Calculations on the (10-10) surface of wurtzite InAs (space group P63mc) (3.7 Å film) with DFT (LDA) (remark: doubtful: it includes the strain energy of another functional's geometry) yield a surface energy σ of 0.50 J m⁻². Experiment gives InAs (F-43m) a surface energy of 0.43 J/m² (single crystal, (110) face, indentation).